Calculated properties

A surface Si atom (bonded to Si and 2 Ge, and to Si of the adsorbate; 0.1 Å below the adsorbate-free surface's top heavy atom) beside the adsorbed product of the step Si-H* + Si2Cl6 → Si-Si(SiCl3)Cl2* + HCl (SiCl3 = trichlorosilyl) on (2×1)-reconstructed Si$_{0.5}$Ge$_{0.5}$(100) with each dimer atom capped by a single H (coverage 0.82 per nm²) was studied in r2SCAN+rVV10 (remark: one random arrangement of the alloy; the product may have lower forms), where its bond distance R(Si–Si) equals 2.36 angstrom, its shortest Si–Ge bond length equals 2.40 angstrom, its distance from Si to its farthest bonded Ge neighbor equals 2.47 angstrom and its bond length from surface Si to adsorbate Si equals 2.34 angstrom.